Computed values

* (001)-oriented polar orthorhombic Hf<sub>0.5</sub>Zr<sub>0.5</sub>O<sub>2</sub> (space group Pca2_1) between short-circuited titanium-terminated TiB<sub>2</sub>(0001) electrodes, 8 cation planes thick, ordered alloy, AlB2-type TiB2 strained to fit the film, abrupt single-domain model, polarization counted from cubic fluorite, polarized from bottom to top, with one O moved from the film's outermost layer into the electrode at the bottom interface, one per 79 Å², neutral cell: r2SCAN+rVV10 (remark: this method missed its lab check; includes a change in the film far from the defect) energy to move that O into the electrode 7.54 eV